Calculated properties

Formula & System & Theory & Remark & ¹⁷O quadrupole coupling constant (C_Q) [MHz] & Quadrupolar asymmetry parameter η$_Q$ \\
\hline
low-density non-crystalline InGaZnO$_4$ (mass density 4.75 g/cm³) & O atom (bonded to 1 In, 1 Ga and 1 Zn at 1.81 to 2.09 Å), quenched sample no. 6, free of defects & DFT-r2SCAN & such values missed their lab check; a learned potential made the glass & 4.52 & 0.33 \\